clean Ru(0001) surface, band of the bend of CH bonded to two C and Ru (mixed with the bend of NH bonded to C and Ru; C-C stretch of CH bonded to two C and Ru; the 7th highest in wavenumber of 7 such; 5 modes per cell) at the reacting site after the step aniline → NHPh* + H* (aniline dissociates at a bond to H), computational cell 1.0 nm² in area
functional: r²SCAN+rVV10
remark: the product may have lower forms
share of the named motion in the band: 61 %

α-cristobalite SiO2(101) with 4.9 single silanols per nm², band of the rock of CH2 bonded to C and Si (mixed with the rock of CH3 bonded to C; rock of CH2 bonded to two C; one mode per cell) at the reacting site after the step O-H* + Si(nPr)Cl3 → O-Si(nPr)Cl2* + HCl, 1.6 nm² cell
functional: r²SCAN+rVV10
remark: the product may have lower forms
share of the named motion in the band: 28 %

dimerized Si(100)-(2×1) slab with one Si–NH2 and one Si–H bond per dimer (all Si–NH2 on the same side of the row), band of the wag of NH2 bonded to Si (mixed with the Si-N stretch of NH2 bonded to Si; 4 modes per cell), computational cell 1.2 nm² in area
functional: r²SCAN+rVV10
share of the named motion in the band: 68 %

clean Cu(111) surface, band of the skeletal bend at CH bonded to two C (mixed with the skeletal bend at CH bonded to two C and Cu; skeletal bend at C bonded to two C and N; the highest in wavenumber of 5 such; one mode per cell) at the reacting site after the step aniline → NHPh* + H* (aniline dissociates at a bond to H), computational cell 0.9 nm² in area
functional: r²SCAN+rVV10
remark: the product may have lower forms
share of the named motion in the band: 38 %

GaN(0001), with OH on three in four of the top Ga atoms and H2O on the rest, band of the wag of OH2 bonded to Ga (mixed with the bend of OH bonded to Ga; the higher in wavenumber of 2 such; 2 modes per cell), 1.0 nm² cell
functional: r²SCAN+rVV10
remark: the slab has an unscreened polarization field
share of the named motion in the band: 70 %

hydroxylated (-111) surface of monoclinic HfO2 with 2.3 terminal OH/nm² and 2.3 bridging OH/nm², band of the rock of CH3 bonded to Si (mixed with the bend of OH bonded to two Hf; antisymmetric Si-C stretch of CH3 bonded to Si; the 2nd highest in wavenumber of 3 such; 2 modes per cell) at the reacting site after the step O-H* + SiMe3Cl → O-SiMe3* + HCl, computational cell 1.3 nm² in area
functional: r²SCAN+rVV10
remark: the product may have lower forms
share of the named motion in the band: 53 %

β-Si3N4(0001) (NH2: 6.0 nm⁻², NH: 6.0 nm⁻²), band of the Si-N stretch of NH2 bonded to Si (mixed with the motion of the slab's own bonds; one mode per cell) at the reacting site before the step N-MoF5* + N2H4 → N-MoF4(NHNH2)* + HF (earlier: MoF6 binds at N-H and loses F as HF; one surface proton had also moved), computational cell 1.5 nm² in area
functional: r²SCAN+rVV10
remark: less sure, as it couples to atoms that were held
share of the named motion in the band: 59 %

hydroxylated α-Al2O3(0001) with a bridging OH density of 15.3 nm⁻², band of the Al-O stretch of OH bonded to two Al (mixed with the motion of the slab's own bonds; 3 modes per cell) at the reacting site after the step O-H* + HfI4 → O-HfI3* + HI, computational cell 1.4 nm² in area
functional: r²SCAN+rVV10
remark: the product may have lower forms; less sure, as it couples to atoms that were held
share of the named motion in the band: 54 %

Co(0001), with a full layer of H in fcc hollows, band of the up-and-down vibration of H bonded to three Co (mixed with the in-plane vibration of H bonded to three Co; 16 modes per cell), computational cell 0.8 nm² in area
functional: r²SCAN+rVV10
share of the named motion in the band: 78 %

zinc-blende ZnS(110), with one H2S for each top Zn, a third of them split into SH and H, band of the rock of SH2 bonded to Zn (mixed with the bend of SH bonded to Zn; the lower in wavenumber of 2 such; 3 modes per cell), 1.2 nm² cell
functional: r²SCAN+rVV10
share of the named motion in the band: 58 %

amorphous Si2N2O with 1.7 NH2/nm², 3.4 OH/nm² and 3.4 NH/nm², band of the bend of OH bonded to Si (mixed with the antisymmetric Si-N stretch of NH bonded to two Si; the 2nd highest in wavenumber of 3 such; one mode per cell), computational cell 1.2 nm² in area
functional: r²SCAN+rVV10
remark: one small patch, and a learned potential made the glass
share of the named motion in the band: 53 %

bare AlN(10-10), band of the rock of CH3 bonded to Si (mixed with the rock of CH3 bonded to Al and Si; the 2nd highest in wavenumber of 3 such; 2 modes per cell) at the reacting site after the step SiMe3(NMe2) → SiMe3* + NMe2*, 0.9 nm² cell
functional: r²SCAN+rVV10
remark: the product may have lower forms
share of the named motion in the band: 54 %